DFT results

Q: What does DFT (r2SCAN) give for an interstitial O2 molecule in amorphous In-Ga oxide (In:Ga = 1:2) (remark: a learned potential made the glass; not checked against measurements; it may sooner change its charge at most sites; a lower hop is often missed; one hop doesn't show how mobile it is; the sites that gave a value needn't be typical)?
A: The standard deviation across sites adjoining voids of the lowest barrier height ΔE‡ for one-step relocation of O<sub>2</sub> (net charge 0) is 0.87 eV.

Q: What does HISS give for an interstitial O<sub>2</sub> molecule in a-InGaZnO of composition In:Ga:Zn = 1:4:1 (remark: a learned potential made the glass; not checked against measurements; it may sooner change its charge at most sites; a lower hop is often missed; one hop doesn't show how mobile it is)?
A: The standard deviation across sites adjoining voids of the lowest barrier height ΔE‡ for one-step relocation of O<sub>2</sub> (net charge 0) is 0.93 eV.

Q: What does HSE06 (relaxed in HSE06) give for an interstitial N2 molecule in amorphous Ga2O3 (remark: a learned potential made the glass; not checked against measurements; a lower hop is often missed; one hop doesn't show how mobile it is)?
A: The standard deviation across sites adjoining voids of the lowest barrier height ΔE‡ for one-step relocation of N<sub>2</sub> (net charge 0) is 0.76 eV.

Q: What does DD-PBE0 give for an interstitial H<sub>2</sub> molecule in a-InGaZnO of composition In:Ga:Zn = 4:1:1 (remark: a learned potential made the glass; not checked against measurements)?
A: The standard deviation across sites adjoining voids of the lowest barrier height ΔE‡ for one-step relocation of H<sub>2</sub> (net charge 0) is 0.68 eV.